First-principles data

1. *CH3 + *O → *CH2 + *OH on Ru(10-11): rev-vdW-DF2 breaking C-H bond distance at the TS 1.39 Å, transition-state H–O distance for the bond being formed 1.34 Å, abs(ν_imag) at the TS, rigid slab 1517 1/cm, Bader charge on the adsorbate in the transition state (net) -1.04 e, zero-point energy correction to the forward activation energy -0.14 eV
2. surface reaction cyclo[CCCH2CH2CCHCH2CH](ads) → cyclo[CCCH2CH2CCCH2CH](ads) + H(ads) on Rh(211): rev-vdW-DF2 breaking C-H bond distance at the TS 1.57 Å, abs(ν_imag) at the TS, rigid slab 805 1/cm, Bader charge on the adsorbate in the transition state (net) -0.64 e, zero-point energy correction to the forward activation energy -0.15 eV
3. the reaction Mo((CH3)3CN)2* → Mo(CH3C(CH2)(CH3)N)((CH3)3CN)* + H* on Mo(110): rev-vdW-DF2 breaking C-H bond distance at the TS 1.46 Å, abs(ν_imag) at the TS, rigid slab 780 1/cm, Bader charge on the adsorbate in the transition state (net) -1.92 e, zero-point energy correction to the forward activation energy -0.16 eV
4. Ir(CH2CHCH2)(a) → Ir(CH2CCH2)(a) + H(a) on the Ir(111) facet: rev-vdW-DF2 breaking C-H bond distance at the TS 1.49 Å, abs(ν_imag) at the TS, rigid slab 627 1/cm, Bader charge on the adsorbate in the transition state (net) -0.05 e, zero-point energy correction to the forward activation energy -0.16 eV